{"formula": "α-alumina", "sg": "R-3c", "case": "C-vacancy pair (CO–VO), charge -1, spin 1/2, about C1 symmetry, nucleus: Al with 5 O at 1.86 to 1.97 Å, with the most spin", "xc": "PBEsol on HSE06 geometries", "remark": "the isotropic part lacks core polarization", "isotropic ²⁷Al HFCC [MHz]": 329, "axial hyperfine coupling constant b of ²⁷Al with A∥ = a + 2b [MHz]": 18.4}
{"formula": "wurtzite aluminum nitride", "sg": "P6_3mc", "case": "C-H pair (C(N)–H(i)), charge -1, spin 1/2, about Cs symmetry, nucleus: Al with 3 N at 1.90 to 1.91 Å and 1 C at 1.91 Å, 2.31 Å from the atom with the most spin, mean of 2 alike", "xc": "PBEsol on HSE06 geometries", "remark": "this charge is never the stable one; the isotropic part lacks core polarization", "isotropic ²⁷Al HFCC [MHz]": 22.2, "axial hyperfine coupling constant b of ²⁷Al with A∥ = a + 2b [MHz]": 2.42}
{"formula": "hafnium silicate (HfSiO4)", "sg": "I4_1/amd", "case": "substitutional Al on the Si site (AlSi), charge 0, spin 1/2, about Cs symmetry, nucleus: Al with 4 O at 1.70 to 1.82 Å, part of the defect, 1.82 Å from the atom with the most spin", "xc": "HSE06", "remark": "a lower, rearranged state exists; the isotropic part lacks core polarization", "isotropic ²⁷Al HFCC [MHz]": -21.6, "axial hyperfine coupling constant b of ²⁷Al with A∥ = a + 2b [MHz]": 1.45}
{"formula": "IGZO (InGaZnO4)", "sg": "P2/m", "case": "Al-F pair (Al(Ga)–F(i)), Ga and Zn ordered in rows, charge 0, spin 1/2, about C1 symmetry, nucleus: Al with 1 F at 1.78 Å and 5 O at 1.83 to 2.07 Å, part of the defect, 2.07 Å from the atom with the most spin", "xc": "PBEsol on HSE06 geometries", "remark": "the isotropic part lacks core polarization", "isotropic ²⁷Al HFCC [MHz]": -8.98, "axial hyperfine coupling constant b of ²⁷Al with A∥ = a + 2b [MHz]": 0.92}
{"formula": "rutile SnO2", "sg": "P42/mnm", "case": "Al on Sn's site next to a vacancy of O, charge +2, spin 1/2, about Cs symmetry, nucleus: Al with 5 O at 1.79 to 2.03 Å, part of the defect, 2.03 Å from the atom with the most spin", "xc": "HSE06", "remark": "the isotropic part lacks core polarization", "isotropic ²⁷Al HFCC [MHz]": -16.3, "axial hyperfine coupling constant b of ²⁷Al with A∥ = a + 2b [MHz]": 0.99}
{"formula": "α-quartz SiO2", "sg": "P3221", "case": "Al on Si's site next to interstitial Cu, charge +1, spin 1/2, about C1 symmetry, nucleus: Al with 4 O at 1.67 to 1.81 Å, part of the defect, 2.73 Å from the atom with the most spin", "xc": "HSE06", "remark": "the isotropic part lacks core polarization", "isotropic ²⁷Al HFCC [MHz]": -4.50, "axial hyperfine coupling constant b of ²⁷Al with A∥ = a + 2b [MHz]": 0.79}
{"formula": "anatase titanium dioxide", "case": "substitutional Al on the Ti site (AlTi), charge +1, spin 1, about Cs symmetry, nucleus: Al with 6 O at 1.87 to 2.06 Å, part of the defect, 1.98 Å from the atom with the most spin", "xc": "r²SCAN on HSE06 geometries", "remark": "a lower, rearranged state exists; the isotropic part lacks core polarization", "isotropic ²⁷Al HFCC [MHz]": -15.4, "axial hyperfine coupling constant b of ²⁷Al with A∥ = a + 2b [MHz]": -0.44}